DFT results

MgSb₄Se₇ (C2/m, No. 12); r²SCAN+rVV10 shifted to the HSE06 gap; long-wavelength limit of the optical refractive index n_∞: 4.09; electronic dielectric constant: 16.8; real refractive index (589 nm): 4.39; Δn(λ → ∞): 1.032; optical anisotropy Δn (589 nm): 0.754; direct absorption edge (α = 1 μm⁻¹): 0.97 eV
RbLiHgS₂ (I4̄m2, No. 119); r²SCAN+rVV10 shifted to the HSE06 gap; long-wavelength limit of the optical refractive index n_∞: 2.27; electronic dielectric constant: 5.14; real refractive index (589 nm): 2.54; Δn(λ → ∞): 0.034; optical anisotropy Δn (589 nm): 0.071; direct absorption edge (α = 1 μm⁻¹): 2.16 eV
Ba₁₀N₅ICl₄ (R3̄m, No. 166); r²SCAN+rVV10 shifted to the HSE06 gap; long-wavelength limit of the optical refractive index n_∞: 2.20; electronic dielectric constant: 4.82; real refractive index (589 nm): 2.38; Δn(λ → ∞): 0.012; optical anisotropy Δn (589 nm): 0.002; direct absorption edge (α = 1 μm⁻¹): 2.34 eV
calcium metatantalate (P4₂/mnm, No. 136); r²SCAN shifted to the HSE06 gap; long-wavelength limit of the optical refractive index n_∞: 2.09; electronic dielectric constant: 4.37; real refractive index (589 nm): 2.14; Δn(λ → ∞): 0.031; optical anisotropy Δn (589 nm): 0.025; constringence: 28
K₂CdBr₂F₂ (I4/mmm, No. 139); r²SCAN+rVV10 shifted to the HSE06 gap; long-wavelength limit of the optical refractive index n_∞: 1.67; electronic dielectric constant: 2.80; real refractive index (589 nm): 1.70; Δn(λ → ∞): 0.089; optical anisotropy Δn (589 nm): 0.099; constringence: 40
RbLiCoBr₄ (P2₁/m, No. 11); r²SCAN+U+rVV10 shifted to the HSE06 gap; long-wavelength limit of the optical refractive index n_∞: 1.74; electronic dielectric constant: 3.03; real refractive index (589 nm): 1.77; Δn(λ → ∞): 0.033; optical anisotropy Δn (589 nm): 0.036; constringence: 31
Li₂Ba₃V₂O₇Cl₄ (C2/m, No. 12); r²SCAN shifted to the HSE06 gap; long-wavelength limit of the optical refractive index n_∞: 1.84; electronic dielectric constant: 3.39; real refractive index (589 nm): 1.88; Δn(λ → ∞): 0.081; optical anisotropy Δn (589 nm): 0.087; constringence: 33
potassium octahydrotriborate (P2₁/m, No. 11); r²SCAN shifted to the HSE06 gap; long-wavelength limit of the optical refractive index n_∞: 1.60; electronic dielectric constant: 2.57; real refractive index (589 nm): 1.62; Δn(λ → ∞): 0.083; optical anisotropy Δn (589 nm): 0.089; constringence: 48
C₅H₁₂CuN₂O₄ (P1̄, No. 2); r²SCAN+rVV10 shifted to the HSE06 gap; long-wavelength limit of the optical refractive index n_∞: 1.64; electronic dielectric constant: 2.71; real refractive index (589 nm): 1.67; Δn(λ → ∞): 0.092; optical anisotropy Δn (589 nm): 0.108; constringence: 32
Rb₂K₃OsO₆ (C2/m, No. 12); r²SCAN shifted to the HSE06 gap; long-wavelength limit of the optical refractive index n_∞: 2.16; electronic dielectric constant: 4.68; real refractive index (589 nm): 1.90; Δn(λ → ∞): 0.308; optical anisotropy Δn (589 nm): 0.669; direct absorption edge (α = 1 μm⁻¹): 1.48 eV
C₃₀H₁₈N₄O₆ (P1, No. 1); r²SCAN+rVV10 shifted to the HSE06 gap; long-wavelength limit of the optical refractive index n_∞: 1.91; electronic dielectric constant: 3.64; real refractive index (589 nm): 2.02; Δn(λ → ∞): 0.335; optical anisotropy Δn (589 nm): 0.441; direct absorption edge (α = 1 μm⁻¹): 2.69 eV
Ca2TmBiO6 (R3); r²SCAN shifted to the HSE06 gap; long-wavelength limit of the optical refractive index n_∞: 1.99; electronic dielectric constant: 3.95; real refractive index (589 nm): 2.05; Δn(λ → ∞): 0.032; optical anisotropy Δn (589 nm): 0.034; constringence: 21
Li₂RhCl₆ (P2₁/c, No. 14); r²SCAN shifted to the HSE06 gap; long-wavelength limit of the optical refractive index n_∞: 2.31; electronic dielectric constant: 5.36; real refractive index (589 nm): 2.27; Δn(λ → ∞): 0.213; optical anisotropy Δn (589 nm): 0.599; direct absorption edge (α = 1 μm⁻¹): 1.49 eV
C4H6HgN8S2 (P21/c); r²SCAN+rVV10 shifted to the HSE06 gap; long-wavelength limit of the optical refractive index n_∞: 1.92; electronic dielectric constant: 3.70; real refractive index (589 nm): 1.98; Δn(λ → ∞): 0.248; optical anisotropy Δn (589 nm): 0.283; constringence: 21
TlRhBr₆ (C2/m, No. 12); r²SCAN+rVV10 shifted to the HSE06 gap; long-wavelength limit of the optical refractive index n_∞: 2.33; electronic dielectric constant: 5.45; real refractive index (589 nm): 2.81; Δn(λ → ∞): 0.378; optical anisotropy Δn (589 nm): 0.722; direct absorption edge (α = 1 μm⁻¹): 2.18 eV
AmSn3I8 (P3m1); r²SCAN+rVV10 shifted to the HSE06 gap; long-wavelength limit of the optical refractive index n_∞: 2.45; electronic dielectric constant: 6.02; real refractive index (589 nm): 2.57; Δn(λ → ∞): 0.118; optical anisotropy Δn (589 nm): 0.056; direct absorption edge (α = 1 μm⁻¹): 1.64 eV
C₆H₆AgLiN₄ (P2₁/c, No. 14); r²SCAN+rVV10 shifted to the HSE06 gap; long-wavelength limit of the optical refractive index n_∞: 1.64; electronic dielectric constant: 2.70; real refractive index (589 nm): 1.67; Δn(λ → ∞): 0.072; optical anisotropy Δn (589 nm): 0.071; constringence: 34
strontium nickel tungstate (C2/m, No. 12); r²SCAN+U shifted to the HSE06 gap; long-wavelength limit of the optical refractive index n_∞: 2.13; electronic dielectric constant: 4.52; real refractive index (589 nm): 2.19; Δn(λ → ∞): 0.012; optical anisotropy Δn (589 nm): 0.012; constringence: 24
NaBaNiH3 (P63/mmc); r²SCAN shifted to the HSE06 gap; long-wavelength limit of the optical refractive index n_∞: 2.50; electronic dielectric constant: 6.27; real refractive index (589 nm): 2.96; Δn(λ → ∞): 0.571; optical anisotropy Δn (589 nm): 1.005; direct absorption edge (α = 1 μm⁻¹): 2.49 eV
FeSO3 (Pnma); r²SCAN+U shifted to the HSE06 gap; long-wavelength limit of the optical refractive index n_∞: 1.90; electronic dielectric constant: 3.62; real refractive index (589 nm): 1.94; Δn(λ → ∞): 0.132; optical anisotropy Δn (589 nm): 0.138; constringence: 37
KLuTe₂ (R3̄m, No. 166); r²SCAN+rVV10 shifted to the HSE06 gap; long-wavelength limit of the optical refractive index n_∞: 2.48; electronic dielectric constant: 6.15; real refractive index (589 nm): 2.72; Δn(λ → ∞): 0.158; optical anisotropy Δn (589 nm): 0.261; direct absorption edge (α = 1 μm⁻¹): 3.19 eV
K2CdFeF6 (I4/mmm); r²SCAN+U shifted to the HSE06 gap; long-wavelength limit of the optical refractive index n_∞: 1.49; electronic dielectric constant: 2.23; real refractive index (589 nm): 1.51; Δn(λ → ∞): 0.001; optical anisotropy Δn (589 nm): 0.001; direct absorption edge (α = 1 μm⁻¹): 5.28 eV
RbP₁₅ (P1̄, No. 2); r²SCAN+rVV10 shifted to the HSE06 gap; long-wavelength limit of the optical refractive index n_∞: 2.77; electronic dielectric constant: 7.69; real refractive index (589 nm): 3.10; Δn(λ → ∞): 0.383; optical anisotropy Δn (589 nm): 0.604; direct absorption edge (α = 1 μm⁻¹): 2.34 eV
AgMgVO₄ (I4̄, No. 82); r²SCAN shifted to the HSE06 gap; long-wavelength limit of the optical refractive index n_∞: 1.88; electronic dielectric constant: 3.54; real refractive index (589 nm): 1.94; Δn(λ → ∞): 0.030; optical anisotropy Δn (589 nm): 0.038; constringence: 22